Computed values

formula & system & functional & remark & result \\
\hline
H3O⁺-assisted Si–O bond cleavage by HF in the low-k organosilicate cluster model Si(CH3)F2-OSiH3 in aqueous solution & associative route in 1 M pre-associated etchant with 3 extra explicit solvent waters & ωB97M-V/SMD//B3LYP-D4 & this method missed its lab check; the change with temperature is unreliable & maximum Gibbs energy rise from the reactants or any minimum to a later transition state at 80 °C 74.2 kJ mol⁻¹; log10 of the pseudo-first-order Eyring rate constant per bond in s⁻¹ at 80 °C and 1 mol/L preassociated etchant 1.9 \\
Si–O bond-breaking step in the wet etching of SiO2 (modeled by the SiF3-OSi(OH)3 cluster) by aqueous HO2⁻ with retention of the etchant's O–O bond & plus 3 explicit H2O, etchant conc. 1 M, proceeding associatively & ωB97M-V/SMD//B3LYP-D4 & this method missed its lab check; the change with temperature is unreliable & maximum Gibbs energy rise from the reactants or any minimum to a later transition state at 80 °C 47.7 kJ mol⁻¹; log₁₀(k_TST/s⁻¹) per bond (80 °C, [etchant] = 1 M) 5.8 \\